Computed values

Compound & Space group & Method & Result \\
\hline
WMoB2 & Pmc21 & r²SCAN & calculated band-gap energy 0.00 eV \\
C5H6FN3O3 & P21/m & r²SCAN+rVV10 & hole mass 4° off the c-axis 3.2 m₀; hole eff. mass (b direction) 3.4 m₀; effective hole mass along a direction tilted 4° from the normal to the b–c plane 35 m₀ \\
Gd$_{3}$Mg$_{3}$HgGa$_{2}$ intermetallic & P$\bar{6}$2m & r²SCAN & (ρλ)_max (worst transport axis) 114 ×10⁻¹⁶ Ω m² \\
potassium thallium cadmium chloride K$_{2}$TlCdCl$_{5}$ & Immm & r²SCAN+rVV10 & barycentre of the filled part of the Cd 4d band referenced to the valence band edge E$_{v}$ -6.58 eV; 3p orbital population per Cl atom (occupied states) 5.7; barycentre of the filled part of the Cl 3p band referenced to the valence band edge E$_{v}$ -1.21 eV \\